Calculated properties

r2SCAN run on TlSbO4 (space group P2_1/c) finished: shear elastic modulus = 66 GPa, Young modulus = 173 GPa
r2SCAN, harmonic run on PtIn6Ga2O8 (space group Fm-3m) finished: lowest optical phonon frequency ω_opt(Γ) in r2SCAN (< 0 if imaginary) = 69 1/cm, highest q = 0 phonon frequency from the analytic part of the r2SCAN dynamical matrix = 626 1/cm, lowest r2SCAN phonon frequency at zone-boundary points q = G/2 (negative if imaginary) = 67 1/cm, r2SCAN most negative phonon frequency (0 if no imaginary modes) = 0 1/cm, r²SCAN maximum phonon frequency ω_max = 626 1/cm, mean vibrational frequency from the r²SCAN functional = 283 1/cm
a photodiode's simulation (drift-diffusion, with G0W0's gap and AMSET on r2SCAN's bands) run on CsPaO3 (space group Pm-3m), wavelength: 266, thickness: 1000, diameter: 30, bias: 2, gap: G0W0, bands: semilocal finished: quantum efficiency at a wavelength of 266 nm = 0.00 %, bandwidth-efficiency product = 0.00 GHz
r2SCAN run on Nb5Ge (space group Cmmm), (100) slab finished: surface energy γ = 2.18 J m-2
r2SCAN+rVV10 run on HgBeSe2 (space group I-42d) finished: enthalpy of formation = -0.57 eV per atom
PBEsol run on Cu2SnTe2S (space group Imm2) finished: shear elastic modulus = 22 GPa, Young modulus = 58 GPa
strained cells' levels (r2SCAN, without spin-orbit coupling) run on Mg2CdTeSe2 (space group Cmc21) finished: DP constant for holes = 1.6 eV
r2SCAN+rVV10 run on AgIn5Te8 (space group P-42m) finished: K0 = 29 GPa
r2SCAN+rVV10 run on RbHfSe2 (space group P-3m1) finished: shear elastic modulus = 29 GPa, Young modulus = 74 GPa
r2SCAN run on GaTi3N2 (space group P6_3/mmc), wavelength: 633, thickness: 10 finished: b* value = 2, C* (CIE L*C*h) = 4, solar-weighted absorptance of a planar surface = 39 %, daylight transmittance at a film thickness of 10 nm = 23 %, spectral bandwidth of optical hyperbolicity = 0.00 eV, difference in %R between polarizations (λ = 633 nm) = 0 points
r2SCAN, from the optical spectrum run on HfMnGe (space group P-62m) finished: intraband plasma frequency = 2.36 eV
r2SCAN run on Y2CTe (space group P63/mmc), (10-12) surface finished: surface energy γ = 0.95 J m-2
r2SCAN run on HfIrCu (space group Pnma) finished: enthalpy of formation = -0.57 eV per atom
r2SCAN+rVV10 run on AgCdGaTe3 (space group C2221), (310) surface finished: valence band maximum below the vacuum level = 5.33 eV
r2SCAN run on Y2Rh3In (space group P-3m1) finished: square root of the Fermi-surface average of v_F² = 4.38 10⁵ m/s, plasma frequency for light polarized along a = 2.98 eV, unscreened plasma frequency along b = 2.98 eV, plasma frequency for light polarized along c = 2.86 eV
r2SCANh run on Ag2HgGeTeS3 (space group Cm) finished: calculated bandgap energy = 0.80 eV
r2SCAN run on CuAl2-type Ta2Ni, (100) slab, without spin polarization finished: surface energy γ = 3.03 J m-2
r2SCAN run on Hg2Cd (space group I4/mmm) finished: spectral bandwidth of optical hyperbolicity = 0.00 eV, C* (CIE L*C*h) = 9, L* value = 89, CIE a* = 1, b* value = 9, minimum principal-axis plasma energy ħω_p,min = 7.36 eV
r2SCAN run on ZrVN (space group P4/nmm) finished: K0 = 233 GPa
HSE06, with r2SCAN's spin-orbit correction run on AgBiOTe (space group P4/nmm) finished: calculated energy gap of the photodiode's absorbing layer = 0.40 eV
Boltzmann equation in PET-MAD, on a structure that the potential relaxed and DFT didn't, with Sc's mass set to 102.9 run on LaScSe3 (space group Pnma), temperature: 300, grain: 10, mass of: Sc, mass: 102.9 finished: mean phonon thermal conductivity for 10 nm grains at 300 K from the Boltzmann transport equation with a machine-learned interatomic potential and a modified mass for one atomic species = 0.79 W/m·K
AMSET without the carriers' screening of phonons (r2SCAN's bands fitted to HSE06's, with spin-orbit coupling) run on Al4SiC4 (space group P6_3mc) finished: p-type carrier mobility at 900 K computed with AMSET = 3 cm²/Vs, (S²σ)_max for hole doping (AMSET, T = 900 K) = 12.2 μW/(cm K²), AMSET-predicted Seebeck coefficient α at nh = 10¹⁹ cm⁻³ and T = 900 K = 546 μV/K, ZT_max (p-type, T = 900 K, κph assumed) = 0.72, hole drift mobility along the second-best axis at T = 900 K from AMSET = 5 cm²/Vs, hole POP scattering rate at 900 K (undoped crystal) = 216.5 per ps
r2SCAN run on Na2CaP4O12 (space group P4/nbm) finished: static k value = 6.9
r2SCAN run on Sr3Ge6O9N4 (space group P3) finished: enthalpy of formation = -1.73 eV per atom